Task: estimate the rev-vdW-DF2 result for MoO₂(HCl)(NH)/β-Mo₂N(001) (mixed Mo/N termination) (remark: some starts fell apart, so it may be short-lived).
Answer: shortest adsorbate-surface Mo-Mo bond length 2.65 Å, shortest N-Mo distance (adsorbate N, surface Mo) 2.03 Å, shortest O-Mo distance (adsorbate O, surface Mo) 2.00 Å, internal Mo-Cl bond length of the adsorbate 2.92 Å, internal Cl-H bond length of the adsorbate 1.32 Å and internal Mo-N bond length of the adsorbate 1.93 Å

Q: What does LDA on r²SCAN geometries give for slip by 1/2[1-10] on (111) in InSb [F-43m] (in the glide set) (remark: not checked against measurements)?
A: The unstable stacking fault energy γ_usf with in-plane relaxation also allowed is 942 mJ/m².

Task: estimate the ωB97X-D3(BJ) result for gaseous SnHCl2 (name: dichlorohydridotin).
Answer: d(Sn–H) 1.724 Å, distance from the tin centre to a ligand chlorine atom 2.322 Å, bond angle ∠(Cl–Sn–Cl) 106 deg and ∠Cl–Sn–H 107 deg

Task: estimate the rev-vdW-DF2 result for adsorbed CH₃C(N)N on Al/Co-terminated CoAl(110).
Answer: q_ads (Bader) -2.10 e, ΔΦ_ads at an area of 0.91 nm² per adsorbate -0.52 eV and highest-frequency harmonic mode of the adsorbate 3036 cm⁻¹

Task: estimate the transition-state theory on rev-vdW-DF2//r²SCAN+rVV10 result for the reaction O-[C6H11]* + Ru(EtCp)2 → O-Ru(EtCp)* + [C6H11]EtCp (Ru(EtCp)2 = bis(ethylcyclopentadienyl)ruthenium) at a full inhibitor layer of 3-hexyne (bound by hexyne + H* → C6H11*; 2.5 per nm²), less one molecule per cell, on amorphous HfO₂ surface with an OH density of 6.7 nm⁻² (1.19 nm² slab cell, gas phase at 10 Pa) (remark: not checked against measurements; crowded by its periodic images; one patch of a glass that a learned potential made; with estimated vibrations).
Answer: decadic logarithm of the rate coefficient in s⁻¹ for reaction out of the adsorbed state at 250 °C -18.7

Q: What does DFT (r2SCAN) give for a Ga atom (bonded to 4 O at 1.83 to 1.87 Å) (the lower in coupling of 2 such) in amorphous In-Ga oxide (In:Ga = 1:1) (defect-free, quenched sample 3) (remark: such values missed their lab check; a learned potential made the glass)?
A: The nuclear quadrupole coupling constant C_Q of ⁷¹Ga is -3.5 MHz and the EFG tensor asymmetry is 0.43.

Q: What does rev-vdW-DF2 give for COOH(ads) → CO₂(ads) + H(ads) on the Mo(321) surface (remark: not checked against measurements)?
A: The surface reaction energy ΔE, each adsorbate in its own cell is -1.23 eV.

Q: What does DFT (r2SCAN) give for O interstitial defect in amorphous InGaZnO₄, cooling rate = 3 K/ps (EF at the CBM, referenced to ½O₂) (remark: a learned potential made the glass; not checked against measurements, and a related check on crystals missed)?
A: The site-to-site standard deviation of the formation energy in charge state 0 is 0.20 eV and the site-to-site standard deviation of the formation energy in charge state -2 is 0.25 eV.